formula, system, method, remark, average interatomic distance in the bonds that stretch [Å]
adsorbate-free Ru(0001), "band of the antisymmetric Mo-F stretch of F bonded to Mo and Ru (mixed with the Ru-F stretch of F bonded to Mo and Ru; skeletal bend at Mo bonded to five F and three Ru; the lower in wavenumber of 2 such; one mode per cell) at the reacting site after the step MoF6 → MoF5* + F*, computational cell 1.0 nm² in area", PBEsol, the product may have lower forms, 2.101